Within r2SCAN meta-GGA, magnesium at the coincidence-lattice interface of aluminum (111) with the titanium-terminated (111) face of TiN (lowest-energy site, one solute atom per 0.90 nm², 13:12 surface unit cell match, twist angle 16.1°, TiN strain -1.7% and -1.7%) (remark: an idealized interface, with no sites tried inside the TiN) is found to have a shortest Mg-Al distance from the solute of 2.79 Å, a Hirshfeld magnetic moment of the Mg solute of 0.00 μB and a Voronoi volume of the Mg solute of 17.0 Å³.